Computed values

Task: estimate the r2SCAN+rVV10//rev-vdW-DF2 result for cyclo[CH2CH2CH2CH2CH2CH] on Si-terminated tetragonal MoSi2(112) (remark: the same calculation in rev-vdW-DF2 missed its lab check).
Answer: formation energy with CH4(g) and H2(g) as reference states 3.62 eV

Q: What does RPBE//rev-vdW-DF2 give for CH3CO_ads on nickel (111) (remark: the same calculation in rev-vdW-DF2 missed its lab check)?
A: The ΔE_form with CH4, H2O and H2 gases as the energy reference is 2.73 eV.

Q: What does rev-vdW-DF2 give for CHCHNH2 on the Al/Ni-terminated (110) surface of NiAl (remark: this method missed its lab check)?
A: The ΔE_form with CH4, NH3 and H2 gases as the energy reference is 2.28 eV.

Q: What does r2SCAN+rVV10//rev-vdW-DF2 give for RhI adsorbed on Al/Rh-terminated RhAl(110) (remark: the same calculation in rev-vdW-DF2 missed its lab check)?
A: The ΔE_f (vs. Rh(s), HI(g), H2(g)) is -1.23 eV.

Task: estimate the HISS result for O_i defect in amorphous In-Ga oxide, cation ratio In:Ga = 2:1 (relative to (1/2)O2 with E_F at the CB minimum, site whose relaxed q = 0 state is a peroxy group, bonds in Å: first O to Ga 1.88 and In 2.39, second O to Ga 1.90 and In 2.23) (remark: a learned potential made the glass; not checked against measurements, and a related check on crystals missed; a single hole may be bound too weakly; one site in one model; a lower form of another sort isn't counted).
Answer: E_f (q = -1) 0.30 eV

Task: estimate the r2SCAN result for O_i defect in amorphous Ga-Zn oxide, cation ratio Ga:Zn = 1:2 (relative to (1/2)O2 with E_F at the CB minimum, site whose relaxed q = 0 state is a peroxy group, bonds in Å: first O to Ga 1.89 and Zn 1.98, second O to Zn 1.96 and 1.98) (remark: a learned potential made the glass; not checked against measurements, and a related check on crystals missed; one site in one model).
Answer: E_f (q = 0) 0.60 eV and E_f (q = -2) -1.69 eV

Q: What does r2SCAN+rVV10//rev-vdW-DF2 give for SiIOC(CH3)(CHC(CH3)(O)) adsorbate on the Co/Si-terminated (100) surface of CoSi (remark: the same calculation in rev-vdW-DF2 missed its lab check; close to its periodic image, so may depend on the cell's size; the slab's lower magnetic state isn't used)?
A: The formation energy relative to CH4(g), H2O(g), SiH4(g), HI(g) and H2(g) is 1.65 eV.

Task: estimate the rev-vdW-DF2 result for CH3CHCHC adsorbed on Mo(110) (remark: this method missed its lab check).
Answer: formation energy with CH4(g) and H2(g) as reference states 2.42 eV

Task: estimate the rev-vdW-DF2 result for Ru(CH2CHCH)_ads on ruthenium (0001) (remark: this method missed its lab check).
Answer: ΔE_f (vs. Ru(s), CH4(g), H2(g)) 3.40 eV

Task: estimate the optB88-vdW//rev-vdW-DF2 result for CH3CH(CH3)NC(CH3)NC(CH2)CH3 adsorbed on Al-terminated θ-CuAl2(001) (remark: the same calculation in rev-vdW-DF2 missed its lab check).
Answer: ΔE_form with CH4, NH3 and H2 gases as the energy reference 5.22 eV

Q: What does HSE06 (relaxed in HSE06) give for interstitial fluorine in amorphous Ga2O3 (fluoride site in the -1 state, F bound to 2 Ga (1.95, 2.00 Å), E_F at the CB edge, ref. ½F2) (remark: a learned potential made the glass; not checked against measurements; one site in one model; includes a lasting rearrangement of the glass)?
A: The E_f (q = -1) is -3.54 eV.

Task: estimate the HSE06 result for Cl_i defect in amorphous In-Zn oxide, cation ratio In:Zn = 2:1 (E_F = E_CBM, with respect to ½Cl2, site geometry at charge -1: chloride ion, d(Cl–Zn) = 2.35 Å, d(Cl–In) = 2.48 Å) (remark: a learned potential made the glass; not checked against measurements; one site in one model; includes a lasting rearrangement of the glass).
Answer: E_f (q = -1) -0.20 eV

Task: estimate the r2SCAN+rVV10//rev-vdW-DF2 result for CH2N adsorbed on Si-terminated ZrSi2(021) (axes c < a < b) (remark: the same calculation in rev-vdW-DF2 missed its lab check).
Answer: ΔE_form with CH4, NH3 and H2 gases as the energy reference 0.90 eV

Task: estimate the HSE06 (relaxed in HSE06) result for a 2H-filled V_O in a-InGaZnO4 (cooled at 3 K/ps) (site-averaged, E_F at the CBM, relative to ½O2 and ½H2) (remark: a learned potential made the glass; not checked against measurements).
Answer: E_f (q = +2) 2.94 eV and E_f (q = 0) 3.90 eV

Task: estimate the HISS result for a-In-Ga-Zn-O (In:Ga:Zn = 2:1:1) containing an F_i defect (site mean, E_F set to the CBM, μ = ½E(F2)) (remark: a learned potential made the glass; not checked against measurements).
Answer: E_f (q = -1) -3.57 eV

Task: estimate the optB88-vdW//rev-vdW-DF2 result for surface-bound SiH3 on silicon-terminated Mo3Si(110) (remark: the same calculation in rev-vdW-DF2 missed its lab check).
Answer: formation energy with SiH4(g) and H2(g) as reference states -0.98 eV

Task: estimate the rev-vdW-DF2 result for CHCC adsorbed on Sc/Si-terminated ScSi(010) (axes c < a < b) (remark: this method missed its lab check; the program warned about an electronic state).
Answer: formation energy with CH4(g) and H2(g) as reference states 4.24 eV

Task: estimate the HSE06 result for interstitial H near the interface of nitrided SiO2 on 4H-SiC(11-20) (3.8 Å into the amorphous SiO2 from interface 2, bonded to 1 N at charge +1, bonded to 1 Si at charge -1, Fermi level at the VBM of 4H-SiC, against H2 molecules) (remark: one site in one model; its depth differs with its charge; not checked against measurements).
Answer: E_f (q = +1) -1.38 eV

Q: What does HSE06 (relaxed in HSE06) give for a molecule of O2 occupying an interstice in an amorphous oxide of Ga and Zn in the atomic ratio 1:5 (located by a void, where at net charge 0 it sits as triplet molecular O2, one end forming a 2.40 Å Zn–O bond and the other O free of metal bonds, electron chemical potential at the CBM, referred to gaseous O2) (remark: a learned potential made the glass; not checked against measurements, and a related check on crystals missed; without dispersion; one site in one model)?
A: The E_f (q = 0) is 0.89 eV, the E_f (q = -1) is -0.26 eV and the E_f (q = -2) is -1.01 eV.

Task: estimate the HISS result for a-In-Ga-Zn-O (In:Ga:Zn = 1:3:6) containing an F_i defect (site of a threefold-coordinated fluoride anion at charge -1, F bound to Ga at 1.95 Å and Zn at 2.21 and 2.33 Å, E_F at the bottom of the conduction band, with respect to ½F2) (remark: a learned potential made the glass; not checked against measurements; one site in one model).
Answer: E_f (q = -1) -4.14 eV

Task: estimate the optB88-vdW//rev-vdW-DF2 result for Rh(CH2CHCH2)2 on CO-precovered Rh(111) (5.7 CO/nm²) (1.57 nm² surface supercell) (remark: the same calculation in rev-vdW-DF2 missed its lab check on clean surfaces).
Answer: ΔE_f (vs. Rh(s), CH4(g), H2(g)) 4.61 eV

Task: estimate the RPBE//rev-vdW-DF2 result for Cp adsorbed on Si-terminated PtSi(011) (axes b < a < c) (remark: the same calculation in rev-vdW-DF2 missed its lab check).
Answer: formation energy with CH4(g) and H2(g) as reference states 6.20 eV

Q: What does RPBE//rev-vdW-DF2 give for Ti(CH3CH(CH3)O)2 adsorbed on N/Ti-terminated TiN(100) (remark: the same calculation in rev-vdW-DF2 missed its lab check)?
A: The ΔE_f [Ti(s), CH4(g), H2O(g), H2(g) reference] is 3.57 eV.

Task: estimate the rev-vdW-DF2 result for Nb(CH3NCH2)(N(CH3)2) adsorbed on Si-terminated NbSi2(10-12) (remark: this method missed its lab check).
Answer: ΔE_f [Nb(s), CH4(g), NH3(g), H2(g) reference] 1.77 eV

Task: estimate the HISS result for a-HfO2/a-In2O3 interface with a nearby oxygen vacancy (distance to interface 2 = 0.7 Å, in a-HfO2, neighbors 2 × Hf, 2 × In, E_F − E_VBM(a-In2O3) = 0, μ from the O2 molecule) (remark: one site in one model; a nearby site is lower; a lower state of another sort isn't counted; not converged with the cell's size; a lower structure may be missing; not checked against measurements).
Answer: E_f (q = +2) -2.43 eV

Task: estimate the HSE06 result for a-HfO2/a-InGaZn4O7 interface with a nearby oxygen vacancy (at a depth of 1.8 Å in amorphous InGaZn4O7 from interface 1, with 1 Ga, 1 In and 2 Zn nearest neighbors, E_F = E_VBM of a-InGaZn4O7, relative to molecular O2) (remark: one site in one model; a lower structure may be missing; not checked against measurements).
Answer: E_f (q = +2) -2.78 eV

Task: estimate the optB88-vdW//rev-vdW-DF2 result for MoCp(NH) adsorbed on Mo/N-terminated β-Mo2N(001) (remark: the same calculation in rev-vdW-DF2 missed its lab check).
Answer: ΔE_f [Mo(s), CH4(g), NH3(g), H2(g) reference] 3.57 eV

Q: What does optB88-vdW//rev-vdW-DF2 give for Ir(CH2CHCH)(CO)3 adsorbed on Ir(111) (remark: the same calculation in rev-vdW-DF2 missed its lab check; some starts fell apart, so it may be short-lived)?
A: The ΔE_f [Ir(s), CH4(g), H2O(g), H2(g) reference] is 6.11 eV.

Q: What does optB88-vdW//rev-vdW-DF2 give for a Ni(CO)2 surface species on NiSi(010) with Ni and Si in the outermost layer (axis lengths b < a < c) (remark: the same calculation in rev-vdW-DF2 missed its lab check)?
A: The ΔE_f [Ni(s), CH4(g), H2O(g), H2(g) reference] is 2.28 eV.

Task: estimate the HSE06 result for H_i defect in amorphous In-Zn oxide, cation ratio In:Zn = 1:2 (site mean, E_F set to the CBM, μ = ½E(H2)) (remark: a learned potential made the glass; not checked against measurements).
Answer: E_f (q = +1) -0.98 eV

Task: estimate the RPBE//rev-vdW-DF2 result for BBB on the Al/Sc-terminated (111) surface of Al3Sc (remark: the same calculation in rev-vdW-DF2 missed its lab check).
Answer: formation energy with BH3(g) and H2(g) as reference states -0.40 eV

Task: estimate the rev-vdW-DF2 result for CH3N(CH)CHCN(CH2)CH3 adsorbed on Co(0001) (remark: this method missed its lab check).
Answer: ΔE_form with CH4, NH3 and H2 gases as the energy reference 6.37 eV